Calculations on InAlF6 in R-3 with r²SCAN yield a magnetic moment of 0.00 μB per atom.